{"formula": "barium manganese arsenide (BaMn2As2)", "sg": "No. 139", "case": "(001) biaxial strain, ε = -0.5%", "xc": "CHGNet 0.3.0 (machine-learned potential)", "strain energy [meV/atom]": 0.134, "mean in-plane stress (negative in compression) [GPa]": -0.187}
{"formula": "CaZn2Cu3", "sg": "Cmmm", "case": "-1.5% uniaxial strain along [100]", "xc": "PW91", "strain energy [meV/atom]": 1.175, "uniaxial stress (+ tensile, − compressive) [GPa]": -1.521}